At the TM level, a neutral Rh interstitial (Rh_i) in La6 Rh1 Zn2 (No. 189) (27-atom cell) shows a density of states within about 0.4 eV of the Fermi energy of 1.182 states/eV per atom.
At the DFT-HSE06 level, Ge at the C position (Ge_C) (site 2 of 6) in C6 Ta3 Ti1 V2 (No. 156) (1 in 24) (remark: doubtful: the cells may differ in a second way, such as a distortion that only some of them made, so their differences needn't come from the stated change) shows a density of states within about 0.4 eV of the Fermi energy of 0.273 states/eV per atom.
According to DFT-HSE06, InCoTiSe3 (P21/m) has a density of states within about 0.4 eV of the Fermi energy of 0.124 states/eV per atom, a spin polarization ratio near the Fermi energy of -49.64 % and a max. atomic spin moment m_s of 1.947 μB.
At the DFT-HSE06 level, Mn at the Al position (Mn_Al) (site 1 of 2) in D022 VAl3 (16.7% Mn) (remark: doubtful: the average over energy may be far from the value at the Fermi level itself, and can even change the other way) shows a density of states within about 0.4 eV of the Fermi energy of 0.220 states/eV per atom.
According to SOGGA, a neutral Ti antisite on the Ru site (Ti_Ru) (next to 1 Ga, 6 Ru and 7 Ti) in Ga1 Ru3 Ti2 (No. 164) (36-atom cell) has a density of states within about 0.4 eV of the Fermi energy of 0.549 states/eV per atom.
According to DFT-HSE06, Sb at the Si position (Sb_Si) in Mo3 Si2 V3 (No. 155) (1 in 8) has a density of states within about 0.4 eV of the Fermi energy of 0.338 states/eV per atom.
At the DFT-r2SCAN level, MnFePt2Ni4 (C2/m) shows a density of states within about 0.4 eV of the Fermi energy of 0.859 states/eV per atom, a spin polarization ratio near the Fermi energy of -56.60 % and a max. atomic spin moment m_s of 3.709 μB.
At the r²SCAN+rVV10 level, Pt substituting for Ni in Fe3Co3Ni2 (R-3m) (25% Pt) shows a density of states within about 0.4 eV of the Fermi energy of 0.893 states/eV per atom, a spin polarization ratio near the Fermi energy of -70.09 %, a total spin moment m_s of the cell of 31.02 μB and a max. atomic spin moment m_s of 3.021 μB.
At the DFT-r2SCAN level, a neutral Hf antisite on the Zr site (Hf_Zr) (site 1 of 4) in Hf3 N8 Ti1 Zr4 (No. 8) (48-atom cell) shows a density of states within about 0.4 eV of the Fermi energy of 0.330 states/eV per atom.
At the OFR2 level, a neutral Pt vacancy (next to 4 Ni, 4 Pt and 4 V) in V3Pt4Ni (Pmmm) (32-atom cell) shows a density of states within about 0.4 eV of the Fermi energy of 1.052 states/eV per atom.
According to DFT-HSE06, Sc4Ge3 (I-43d) (remark: doubtful: the average over energy may be far from the value at the Fermi level itself, and can even change the other way) has a density of states within about 0.4 eV of the Fermi energy of 0.400 states/eV per atom.
At the DFT-PBEsol level, O substituting for B (6-fold site) in ZrIr3B4 (P63/m) (1 in 16) shows a density of states within about 0.4 eV of the Fermi energy of 0.239 states/eV per atom.
At the r²SCAN+rVV10 level, vanadium at the Mo position (6-fold site) in tetragonal Mo5Si3 (5% V) shows a density of states within about 0.4 eV of the Fermi energy of 0.602 states/eV per atom.
At the r²SCAN+SOC level, Pb at the Sn position (Pb_Sn) in Ca1 Pd2 Sn1 (No. 194) (1 in 8) shows a density of states within about 0.4 eV of the Fermi energy of 0.481 states/eV per atom.
According to AM05, LaCuO3 (R-3c) has a density of states within about 0.4 eV of the Fermi energy of 0.270 states/eV per atom.
According to r²SCAN+SOC, Bi at the Sn position (Bi_Sn) (site 3 of 3) in Si3 Sn1 (No. 6) (1 in 6) has a density of states within about 0.4 eV of the Fermi energy of 0.193 states/eV per atom.
According to DFT-r2SCAN, Fe13 Ge3 (No. 221) has a density of states within about 0.4 eV of the Fermi energy of 0.642 states/eV per atom, a spin polarization ratio near the Fermi energy of -44.17 % and a max. atomic spin moment m_s of 2.875 μB.
According to OFR2, Au1 Ba1 Ge2 Mg1 (No. 22) has a density of states within about 0.4 eV of the Fermi energy of 0.274 states/eV per atom.
At the r²SCAN+rVV10 level, Fe at the Cu position (Fe_Cu) (site 4 of 5) in Co1 Cu7 (No. 10) (1 in 28) shows a density of states within about 0.4 eV of the Fermi energy of 0.418 states/eV per atom, a spin polarization ratio near the Fermi energy of -33.30 %, a total spin moment m_s of the cell of 10.19 μB and a max. atomic spin moment m_s of 3.091 μB.
According to SCAN+rVV10, RuCd6 (Fm-3m) has a density of states within about 0.4 eV of the Fermi energy of 0.411 states/eV per atom.
According to vdW-DF-C09, Cr1 S8 Sb3 (No. 166) has a density of states within about 0.4 eV of the Fermi energy of 0.286 states/eV per atom, a spin polarization ratio near the Fermi energy of -12.25 % and a max. atomic spin moment m_s of 1.985 μB.
According to DFT-r2SCAN, HfZr3V3N7 (R3m) has a density of states within about 0.4 eV of the Fermi energy of 0.532 states/eV per atom.
At the DFT-PBEsol level, a neutral Ni-on-Sb antisite (4-fold site) in Sr2Ni4SnSb3 (P-4m2) (30-atom cell) shows a density of states within about 0.4 eV of the Fermi energy of 0.680 states/eV per atom.
At the r²SCAN+rVV10 level, Hf at the Ca position (Hf_Ca) (next to 6 As and 6 Cu) in As4 Ca3 Cu2 Ni2 (No. 164) (1 in 9) shows a density of states within about 0.4 eV of the Fermi energy of 0.406 states/eV per atom.
According to DFT-PBEsol, a neutral missing Sn atom (v_Sn) (5-fold site) in Al1 Ir4 La2 Sn3 (No. 115) (30-atom cell) has a density of states within about 0.4 eV of the Fermi energy of 0.713 states/eV per atom.
At the DFT-HSE06 level, a neutral missing W atom (Va_W) (6-fold site) in V8 W5 (No. 166) (52-atom cell) shows a density of states within about 0.4 eV of the Fermi energy of 0.564 states/eV per atom.
According to DFT-HSE06, a neutral missing Mg atom (v_Mg) in Mg1 Pd4 Sb1 (No. 12) (36-atom cell) has a density of states within about 0.4 eV of the Fermi energy of 0.309 states/eV per atom.
According to DFT-HSE06, a neutral H interstitial in rock-salt LaSb (Fm-3m) (32-atom cell) has a density of states within about 0.4 eV of the Fermi energy of 0.217 states/eV per atom.
At the DFT-PBEsol level, Bi2 Li1 O6 Ru1 (No. 14) (remark: not the ground state) shows a density of states within about 0.4 eV of the Fermi energy of 0.344 states/eV per atom, a spin polarization ratio near the Fermi energy of -7.82 % and a max. atomic spin moment m_s of 1.333 μB.
According to HSE06+D3(BJ), a neutral S vacancy (site 2 of 5) in Mo3VS5Se3 (P3m1) (36-atom cell) has a density of states within about 0.4 eV of the Fermi energy of 0.071 states/eV per atom, a spin polarization ratio near the Fermi energy of 4.57 %, a total spin moment m_s of the cell of 3.045 μB and a max. atomic spin moment m_s of 1.131 μB.
At the DFT (LDA) level, Ge at the Ga position (Ge_Ga) in Ca1 Ga2 Mg5 (No. 71) (1 in 6) shows a density of states within about 0.4 eV of the Fermi energy of 0.373 states/eV per atom.
According to DFT (LDA), a neutral Ar interstitial defect (Ar_i) in Ag1 Au1 Ca6 (No. 139) (32-atom cell) has a density of states within about 0.4 eV of the Fermi energy of 0.910 states/eV per atom.